r2SCAN+rVV10 gives HfGe2 (010) on Bi2GeO5 (100) (remark: this method failed a lab check: work of separation) an ideal work of separation of 2.53 J/m^2.
r2SCAN+rVV10 predicts that t-HfO2 (101) on BaPdS2 (110) has an ideal work of separation of 0.672 J/m^2, a closest atomic contact across the interface of 2.56 Å and an interface dipole of 1.02 eV.
r2SCAN+rVV10 gives Ba3P4 (100) on MoSe2 (0001) an ideal work of separation of 0.223 J/m^2, a closest atomic contact across the interface of 2.90 Å and an interface dipole of -1.21 eV.
r2SCAN+rVV10 gives Ba3In2O6 (001) on monoclinic Ga2O3 (100) an ideal work of separation of 0.876 J/m^2, a closest atomic contact across the interface of 1.98 Å and an interface dipole of -1.73 eV.